Calculations on an In atom (bonded to 6 O; 2.70 Å from the defect) at interstitial H (charge +1; as a hydroxyl; nearest metals Zn at 2.2 Å, In at 2.6 Å, In at 2.7 Å, In at 2.7 Å and In at 2.9 Å) in amorphous ternary oxide containing indium and zinc in a mole ratio of 1 to 1 with LAK on r2SCAN geometries (remark: such values missed their lab check, which had only other elements; a learned potential made the glass) yield a C_Q(¹¹⁵In) of 168 MHz.

With DFT (r2SCAN), we obtain for an In atom (bonded to 5 O; 3.83 Å from the defect) at an O vacancy (charge 0; the missing O was bonded to 1 In and 2 Zn; nearest metals Zn at 1.6 Å, Zn at 1.6 Å, In at 1.8 Å, In at 3.1 Å and In at 3.6 Å) in amorphous ternary oxide containing indium and zinc in a mole ratio of 5 to 1 (remark: such values missed their lab check, which had only other elements; a learned potential made the glass; the sign means little, as η is near 1) a C_Q(¹¹⁵In) of 150 MHz and an EFG asymmetry parameter η of 0.92.

With DFT (r2SCAN), we obtain for an In atom (bonded to 5 O; to 6 O without the defect; 2.77 Å from the defect) at an O vacancy (charge +2; the missing O was bonded to 2 In, 1 Ga and 1 Zn; nearest metals In at 2.3 Å, Zn at 2.5 Å, Ga at 2.8 Å, In at 2.8 Å and Ga at 3.0 Å) in amorphous InGaZnO_x (In/Ga/Zn molar ratio 1/1/2) (remark: such values missed their lab check, which had only other elements; a learned potential made the glass) a C_Q(¹¹⁵In) of 365 MHz and an EFG asymmetry parameter η of 0.36.

With HSE06 on r2SCAN geometries, we obtain for an In atom (bonded to 6 O; 2.35 Å from the defect) at interstitial H (charge +1; as a hydroxyl; nearest metals In at 2.4 Å, In at 2.6 Å, In at 2.7 Å, Ga at 2.8 Å and Ga at 2.8 Å) in amorphous In-Ga-Zn oxide (In:Ga:Zn = 4:1:1) (remark: such values missed their lab check, which had only other elements; a learned potential made the glass; includes a lasting rearrangement of the glass) a C_Q(¹¹⁵In) of -216 MHz.